Calculated properties

At the DFT (LDA) level, Bi1 Ce1 Te1 (space group P4/nmm) shows a magnetization M of 0.24 μ_B/atom.
At the DFT-HSE06 level, Hf1 O4 V1 (space group C2/m) (+1.6% equibiaxial strain in (001)) shows a magnetization M of 0.17 μ_B/atom.